formula  symmetry  method  result
Pd3Bi2P  Cmcm  r2SCAN meta-GGA  shortest Pd–P distance 2.26 Å; shortest Pd–Bi distance 2.71 Å
Ag2CuGeS4  I-4  r2SCAN meta-GGA  shortest Ge–S distance 2.24 Å; shortest Cu–S distance 2.27 Å; shortest Ag–S distance 2.51 Å
ordered Ga0.2Al0.8  I4/mmm  r2SCAN meta-GGA  shortest Al–Al bond length 2.81 Å; shortest Ga–Al distance 2.85 Å
Cu2FeSe4  Imma  r2SCAN meta-GGA  shortest Cu–Se distance 2.36 Å; shortest Fe–Se distance 2.43 Å
Pu2Br8F  C2/m  r2SCAN+rVV10  shortest Pu–F distance 2.23 Å; shortest Pu–Br distance 2.66 Å
Zr2GeAs3  P-4m2  r2SCAN meta-GGA  shortest Ge–As distance 2.63 Å; shortest Zr–As distance 2.79 Å
Rb3Tl3CrCl8  C2/m  r2SCAN+U+rVV10  shortest Cr–Cl distance 2.44 Å; shortest Tl–Cl distance 3.15 Å; shortest Rb–Cl distance 3.19 Å
HfTiSbAs  P-3m1  r2SCAN meta-GGA  shortest Ti–As distance 2.56 Å; shortest Hf–As distance 2.65 Å; shortest Ti–Sb distance 2.83 Å